compound  system  theory  remark  mean length of the bonds involved in the stretch [Å]
amorphous InGaZnO4 with 6.9 OH per nm²  band of the Al-O stretch of O bonded to Al, C and Ga (mixed with the skeletal bend at O bonded to Al, C and Ga; one mode per cell) at the reacting site after the step O-AlMe(OiPr)* + H2O → O-Al(OH)(OiPr)* + CH4 (earlier: AlMe2(OiPr) monomer binds at O-H and loses Me as CH4), 1.2 nm² cell  rev-vdW-DF2  one small patch, and a learned potential made the glass; the product may have lower forms  1.852
SiO2(101) (α-cristobalite, 4.9 single silanols/nm²)  band of the Si-O stretch of OH bonded to Si (mixed with the motion of the slab's own bonds; 2 modes per cell) at the reacting site before the step O-HfCl3* + tBuOH → O-HfCl2(OtBu)* + HCl (earlier: HfCl4 binds at O-H and loses Cl as HCl), cell covering 1.6 square nanometres  rev-vdW-DF2  -  1.629